Calculated properties

At the HSE06 level, a N vacancy (V(N)) in beta-Si3N4 (charge +2, spin 1/2, on the N site with 3 Si at a mean 1.73 Å, about Cs symmetry, nucleus: N with 3 Si at 1.68 to 1.76 Å, 4.71 Å from the atom with the most spin) (remark: this charge is never the stable one) shows an integrated p spin density inside the atomic PAW sphere of 0.025 electrons.
At the B2GP-PLYP-D3(BJ)//ωB97X-D3(BJ) level, the gas-phase dissociation ZnEt2(NH3) → ZnEt2 + NH3 (remark: not checked against measurements) shows a bond strength (BDE, 0 K) of 0.30 eV.
At the r2SCAN+rVV10//rev-vdW-DF2 level, the SiH4* + Cl* -> SiH3* + HCl* step on the Si-terminated C54-TiSi2(111) slab (remark: not checked against measurements; a pose with a barely broken bond is lower) shows a reaction energy with each species adsorbed separately of 0.59 eV.
According to CCSD(T)//ωB97X-D3(BJ), the gas-phase dissociation BH3(PMe3) → BH3 + PMe3 (remark: not checked against measurements) has a bond strength (BDE, 0 K) of 1.61 eV.
At the r2SCAN+rVV10 level, anatase TiO2 with 2 Ga for Ti and 2 interstitial H in 8 formula units (lowest arrangement found, stress-free, space group P21, the ideal anatase cell's axes a ≤ b) (remark: not checked against measurements) shows a cell parameter a of 3.745 Å, a b of 3.745 Å, a lattice constant c of 9.683 Å, a volume per formula unit of 33.94 Å³ and a largest cell-angle deviation Δθ_max from 90° of 0.4 degrees.
According to RPBE on r2SCAN geometries, vacancy-mediated Cu diffusion in Nb4N3 in I4/mmm (on Nb's site, paired with a vacancy of Nb) (remark: not checked against measurements) has a solute–vacancy binding energy (positive = attractive) of 0.23 eV.
According to PBE0-D3(BJ)//ωB97X-D3(BJ), the gas-phase reaction MoO2Br2 + SiH3OSiOSiH3 → MoO2(SiBr(OSiH3)2)Br (second reactant: a molecular model of a twofold Si, which is a silylene; surface modeled: silica) (remark: not checked against measurements) has an enthalpy of the singlet transition state for step 2 of 2 relative to the separated reactants at 298 K of -131.5 kJ/mol.
According to r²SCAN, a substitutional Te impurity at the P site (Te(P)) in zinc-blende InP (charge +1) has a distance of the tellurium atom from its nominal lattice position of 0.00 Å.
At the transition-state theory on HSE06-D3(BJ)//r2SCAN+rVV10 level, the reaction Ru(chd)(CO)3 → Ru(chd)(CO)2* + CO (Ru(chd)(CO)3 = tricarbonyl(1,3-cyclohexadiene)ruthenium) on amorphous MoO3 with 4.1 OH/nm² (model of the native oxide on Mo) (1.46 nm² cell, gas at 10 Pa) (remark: r2SCAN+rVV10 missed its lab check on sticking probabilities; an electron probably moves on adsorption; from a constrained structure, not a true saddle; its electronic state is in doubt; one patch of a glass that a learned potential made; with estimated vibrations) shows a log10 of the site-normalised net rate (s⁻¹) at 150 °C, parallel reactions not considered of -4.6, a log10 of the site-normalised net rate (s⁻¹) at 250 °C, parallel reactions not considered of -4.1, a log10 of the site-normalised net rate (s⁻¹) at 350 °C, parallel reactions not considered of -3.7 and a log10 of the site-normalised net rate (s⁻¹) at 450 °C, parallel reactions not considered of -3.4.
At the PBEsol level, the close-packed B-type step (triangular microfacet) on the (111) surface of Al3Sc (L12 structure, unreconstructed, one layer high, from the vicinal (332) surface with terraces 13.3 Å wide, lowest-energy edge termination in PBEsol at midway chemical potentials, whose least coordinated atom is Al with 7 neighbours, with 0.33 fewer Sc atoms per period than the crystal and its terraces would have, for the Sc atom with 11 neighbours within 3.46 Å) shows a z − z_bulk (z along the outward normal of the vicinal surface) of -0.04 Å, an average relative bond-length change Δd/d_bulk of 0.2 % and a mean energy of the filled d states (E_F set to zero) of -1.59 eV.
According to r²SCAN, a Zn atom (neighbours O at 1.93, 1.95 and 2.00 Å; H at 1.69 Å; nearest metal Zn at 2.85 Å; 1.69 Å from the defect) at an O vacancy holding one H (charge +1; as H on metal; the missing O was bonded to 2 In and 2 Zn; nearest metals Zn at 1.8 Å, In at 2.2 Å, In at 2.4 Å, Zn at 2.6 Å and Zn at 3.0 Å) in amorphous In-Zn oxide (In:Zn = 1:3) (remark: such values missed their lab check; a learned potential made the glass) has an electric quadrupole interaction constant C_Q(⁶⁷Zn) of -17.4 MHz and an electric field gradient asymmetry parameter of 0.22.
According to r2SCAN+rVV10, one Ar atom in amorphous phase of ZrO2 (at one cell's lowest site, centred 2.13 Å from the nearest atom of the undisturbed glass, closest contact Ar to O 2.62 Å, at rest) (remark: a learned potential made the glass) has a q_Bader(Ar) of -0.03 e, a largest shift in position of a host atom of 0.51 Å and a strain energy E_strain of the host glass of 0.48 eV.
According to LDA, Pca2₁ ZrO2 with 6.25% Ga on cation sites, compensated by vacancies on 1.56% of O sites ((111) film at -1% biaxial strain, one quasi-random Zr30Ga2O63 cell, single domain, axis 1 the long one and 3 along the polarization as counted from fluorite) (remark: not checked against measurements; the polar phase is strongly distorted; functionals disagree widely) has an effective d33 of a film clamped by its substrate, along the film normal of -13.65 pm/V.
At the PBE0-D3(BJ)//ωB97X-D3(BJ) level, the gas-phase dissociation BCl3(SMe2) → BCl2(SMe2) + Cl (remark: not checked against measurements) shows a bond strength (BDE, 0 K) of 4.62 eV.
According to r2SCAN+rVV10, initially bare Ir(111), after adsorbing 7.9 Br per nm² (0.76 nm² cell) (remark: this method missed its lab check on level shifts) has an electronic work function of 5.47 eV and a Φ(modified) − Φ(unmodified) of -0.17 eV.
At the HSE06 + Boltzmann transport with a constant relaxation time level, SrAuIn in Pnma (r2SCAN structure, axes b < a < c) (remark: the same calculation in r2SCAN missed its lab check on Hall coefficients for a constant mean free path; the mean Hall coefficient's sign depends on the scattering that is assumed) shows a 295 K ordinary Hall coeff. (low field, B along a, − for electrons, + for holes) of 6.92 ×10⁻¹⁰ m³/C, an initial slope dρ_H/dB of the ordinary Hall resistivity for B ∥ b at 295 K (negative if electron-like) of -3.55 ×10⁻¹⁰ m³/C, an ordinary part of the weak-field Hall coefficient at 295 K for H//c (R_H < 0 if electron-like) of 3.25 ×10⁻¹⁰ m³/C and an orientationally averaged weak-field ordinary Hall coefficient at 295 K of 2.21 ×10⁻¹⁰ m³/C.
At the transition-state theory on r2SCAN+rVV10 level, the reaction O-H* + O-Zr(C5H5)(NMe2)2* → (O)2Zr(C5H5)(NMe2)* + HNMe2 (later ligand exchange; following O-H* + ZrCp(NMe2)3 → O-Zr(C5H5)(NMe2)2* + HNMe2; the grafted Zr is bonded to one O of the surface) on amorphous SiO2 surface with an OH density of 4.1 nm⁻² (1.45 nm² cell) (remark: this method missed its lab check on barriers; one patch of a glass that a learned potential made) shows a lg(k/s⁻¹) at 100 °C of 9.0, a lg(k/s⁻¹) at 200 °C of 9.8, a lg(k/s⁻¹) at 300 °C of 10.3 and a lg(k/s⁻¹) at 400 °C of 10.7.
At the LAK with a full core hole on r2SCAN geometries level, an O atom (neighbours Ga at 1.81 Å (which has 4 O), Zn at 1.99 Å (5 O), Zn at 2.03 Å (4 O)) in amorphous In-Ga-Zn oxide (In:Ga:Zn = 1:3:2) (defect-free, quenched sample 1, rearranged to a lower form, 1 eV broadening, energy scale calibrated to ZnO's measured peak) (remark: not checked against measurements; a learned potential made the glass) shows a cross section at the 1st of 2 maxima in the O K-edge NEXAFS spectrum of 0.93 Mb and a peak absorption cross section at the oxygen K edge (2nd peak out of 2) of 0.69 Mb.
According to PBEsol ΔSCF on r2SCAN geometries, a P–H defect pair (P(Se)–H(i)) in 2H-WSe2 in P63/mmc (2H polytype, at the measured lattice, charge 0, atom: P with 1 H at 1.41 Å, 3 W at 2.38 Å and 1 Se at 3.05 Å, part of the defect) (remark: such values missed their lab check, which had only other elements) has a P 2p core-level binding energy shift relative to substitutional P on the Se site in charge state -1 of 1.59 eV.
At the r2SCAN-D4//ωB97X-D3(BJ) level, the gas-phase dissociative electron attachment e⁻ + Hf(MeCp)(NMe2)3 → Hf(NMe2)3 + MeCp⁻ (remark: not checked against measurements) shows a thermochemical onset at 0 K of 2.53 eV.
At the r²SCAN level, a substitutional Y impurity at the Ga site (Y(Ga)) in zinc-blende GaP (neutral) shows an on-site IFC of Y (isotropic) of 11.3 eV/Å².
At the ωB97M-V/SMD//B3LYP-D4 level, HF attack on the germanium model cluster GeH2F-GeH3 with Ge–Ge bond rupture in aqueous solution (3 further explicit waters, etchant at 1 mol/L, associative path) (remark: this method missed its lab check) shows a ΔE_elec of the reactant complex vs. separated reactants of -24.0 kJ/mol, a ΔE_el(separated reactants → TS1, Ge–F formation + 2 H transfers) of -11.2 kJ/mol, a ΔE_elec of the intermediate (adduct) vs. separated reactants of -12.6 kJ/mol, an electronic energy of the second transition state relative to the separated reactants (Ge-Ge breaks and H transfer) of 107.6 kJ/mol and an E_elec(PC) rel. to isolated reactants of -35.6 kJ/mol.
According to r2SCAN-D4//ωB97X-D3(BJ), the gas-phase dissociative ionization e⁻ + TeCl(OMe) → Te(OMe)⁺ + Cl + 2 e⁻ (remark: not checked against measurements) has a thermochemical onset at 0 K of 11.00 eV.
At the r2SCAN with half a core hole level, an O atom (of a hydroxyl; neighbours Ga at 1.88 Å (which has 4 O), Zn at 1.93 Å (4 O); H at 1.005 Å; 1.0 Å from the defect) at interstitial H (charge +1; as a hydroxyl; nearest metals Ga at 2.5 Å, Zn at 2.5 Å, Zn at 2.9 Å, In at 3.1 Å and In at 3.4 Å) in reduced-density amorphous InGaZnO4 (ρ = 5.24 g cm⁻³) (1 eV broadening, energy scale calibrated to ZnO's measured peak) (remark: not checked against measurements; a learned potential made the glass) shows a cross section at the 1st of 2 maxima in the O K-edge NEXAFS spectrum of 1.04 Mb and a peak absorption cross section at the oxygen K edge (2nd peak out of 2) of 1.56 Mb.
At the PBEsol (partly with r2SCAN force constants) + T-matrix level, Pt on Si's site in 3C-SiC in F-43m (charge +2) (remark: not checked against measurements; the defect's scattering is probably a little low; a weak resonance can come from the cell's size; from a small supercell, whose images affect the defect strongly) shows a phonon-scattering resonance frequency f_res of 3.2 THz.
At the r2SCAN on r2SCAN+rVV10 geometries level, a P atom (bonded to 3 H, and to Si of the surface) of intact adsorbed PH3 on clean Si(100)-p(2×2) surface with asymmetric dimers (coverage 0.85 per nm²) shows an atoms-in-molecules (AIM) charge on P in the ground state of 1.28 e, a final-state Bader charge of P, including the core-hole charge of 0.02 e and a change in adsorbate Bader electron population from the ground state to the core-hole state (overestimates electron transfer) of 0.47.
At the optB88-vdW//rev-vdW-DF2 level, MoOCl3_ads → MoCl3_ads + O_ads on silicon-terminated Mo3Si(110) (remark: this method puts whole depositions too far uphill) shows a reaction energy with each species adsorbed separately of -0.13 eV.
According to LAK, interstitial N in a stack of monoclinic ZrO2(010) between TiN(001) electrodes (2.0 Å from the electrode's outer plane at interface 1, 9.2×10¹³ per cm²) (remark: one site in one model; the defect moves or rebonds away from this site; only its sign was checked against measurements) has a change in electron barrier height, ΔΦ_B,n (positive = higher EWF) of 0.39 eV.
According to r2SCAN+rVV10, In(CH3)3 on bare Al(111) (coverage 0.91 per nm², intact) (remark: at best metastable, as a reacted form is lower in r2SCAN+rVV10; some Bader basins are ill defined) has a net atoms-in-molecules (Bader) charge on the adsorbate of -0.25 e.
At the LAK on r2SCAN geometries level, Si (Fd-3m) doped with 1.85 at.% substitutional B (9.2×10²⁰ cm⁻³) (periodic array of neutral dopants, at the undoped r2SCAN lattice, no spin-orbit coupling) (remark: not checked against measurements) shows an energy of the VBM above the Fermi level for the undoped host at the same hole concentration, assuming rigid bands of 0.283 eV and an electronic density of states at E_F from the undoped band structure, held rigid with the same number of valence band holes of 5.2e+21 per eV per cm³.
At the r²SCAN level, an O atom (neighbours Ga at 1.80 Å (which has 4 O), Zn at 1.88 Å (4 O), Zn at 1.93 Å (5 O)) in amorphous ternary oxide containing gallium and zinc in a mole ratio of 1 to 2 (defect-free, quenched sample 2) (remark: not checked against measurements; a learned potential made the glass) shows an initial-state O 1s binding energy relative to the average for oxygen in the defect-free film of -0.63 eV.
At the rev-vdW-DF2 level, CNC(CH3)NC* on Ru(10-15) shows a shortest adsorbate-to-substrate C–Ru bond distance of 2.03 Å, a shortest adsorbate-to-substrate N–Ru bond distance of 2.43 Å, a longest C-N bond length in the adsorbate of 1.42 Å, a C–C bond length in the adsorbate of 1.50 Å and an intramolecular C–H bond length of the adsorbed species of 1.10 Å.